compound & space group & method & result \\
\hline
K2GeO2 & P-1 & r2SCAN & K 3p electron count per atom (filled states) 5.9; VBM-referenced center of mass of the occupied K 3p partial DOS -14.07 eV; Ge 4s electron count per atom (filled states) 1.2; VBM-referenced center of mass of the occupied Ge 4s partial DOS -5.92 eV; Ge 4p electron count per atom (filled states) 1.5; VBM-referenced center of mass of the occupied Ge 4p partial DOS -3.16 eV \\
SnMgY & I4/mmm & r2SCAN & Y 4d electron count per atom (filled states) 2.2; occupied Y 4d band center relative to the Fermi level -1.73 eV; Sn 5s electron count per atom (filled states) 1.5; occupied Sn 5s band center relative to the Fermi level -7.49 eV; Sn 5p electron count per atom (filled states) 3.6; occupied Sn 5p band center relative to the Fermi level -2.12 eV \\
AlFe$_8$Ti$_3$ & R3m & r2SCAN & Ti 3d electron count per atom (filled states) 2.9; occupied Ti 3d band center relative to the Fermi level -1.98 eV; Fe 3d electron count per atom (filled states) 6.8; occupied Fe 3d band center relative to the Fermi level -2.56 eV; Al 3p electron count per atom (filled states) 2.6; occupied Al 3p band center relative to the Fermi level -3.56 eV \\
Ga$_3$CuBa$_2$ & Pmm2 & r2SCAN & Ga 4p electron count per atom (filled states) 2.6; occupied Ga 4p band center relative to the Fermi level -1.90 eV \\
La2Ru2Ir3B4 & Fmmm & r2SCAN & La 5d electron count per atom (filled states) 2.0; occupied La 5d band center relative to the Fermi level -2.96 eV; La 4f electron count per atom (filled states) 0.2; occupied La 4f band center relative to the Fermi level -1.95 eV; Ru 4d electron count per atom (filled states) 7.2; occupied Ru 4d band center relative to the Fermi level -2.35 eV \\
C$_{22}$H$_{22}$N$_4$ & P$\bar{1}$ & r2SCAN+rVV10 & C 2p electron count per atom (filled states) 2.8; VBM-referenced center of mass of the occupied C 2p partial DOS -4.53 eV; H 1s electron count per atom (filled states) 0.7; VBM-referenced center of mass of the occupied H 1s partial DOS -5.16 eV; N 2p electron count per atom (filled states) 3.6; VBM-referenced center of mass of the occupied N 2p partial DOS -2.86 eV \\
C16H12BrClO2S & P-1 & r2SCAN+rVV10 & S 3p electron count per atom (filled states) 2.7; VBM-referenced center of mass of the occupied S 3p partial DOS -5.01 eV; Br 4p electron count per atom (filled states) 5.0; VBM-referenced center of mass of the occupied Br 4p partial DOS -2.32 eV; Cl 3p electron count per atom (filled states) 5.1; VBM-referenced center of mass of the occupied Cl 3p partial DOS -3.20 eV \\
GaRh$_2$Fe$_4$Si & P$\bar{4}$m2 & r2SCAN & Ga 4p electron count per atom (filled states) 2.6; occupied Ga 4p band center relative to the Fermi level -4.02 eV; Si 3p electron count per atom (filled states) 3.0; occupied Si 3p band center relative to the Fermi level -4.70 eV \\
IrCa$_3$ & Cmcm & r2SCAN+rVV10 & Ir 5d electron count per atom (filled states) 8.9; occupied Ir 5d band center relative to the Fermi level -1.90 eV \\
BaHCl & P4/nmm & r2SCAN & Ba 5p electron count per atom (filled states) 6.0; VBM-referenced center of mass of the occupied Ba 5p partial DOS -11.24 eV; H 1s electron count per atom (filled states) 1.7; VBM-referenced center of mass of the occupied H 1s partial DOS -0.32 eV; Cl 3p electron count per atom (filled states) 5.8; VBM-referenced center of mass of the occupied Cl 3p partial DOS -2.45 eV \\
RuZr$_6$Si$_2$ & P$\bar{6}$2m & r2SCAN & Zr 4d electron count per atom (filled states) 3.1; occupied Zr 4d band center relative to the Fermi level -1.74 eV; Ru 4d electron count per atom (filled states) 7.3; occupied Ru 4d band center relative to the Fermi level -2.78 eV; Si 3p electron count per atom (filled states) 3.1; occupied Si 3p band center relative to the Fermi level -2.62 eV \\
Au$_2$SiBi & R$\bar{3}$m & r2SCAN & Bi 6p electron count per atom (filled states) 3.1; occupied Bi 6p band center relative to the Fermi level -3.30 eV \\